Calculated properties

V3Mo3Sb2 in R32, (10-10) surface, 8.1 Å film
functional: r²SCAN
surface energy: 2.07 J/m2

GaPd2Pt3(010) surface in C2/m, #12, 12.5 Å thick film
functional: r²SCAN
surface energy: 1.79 J/m2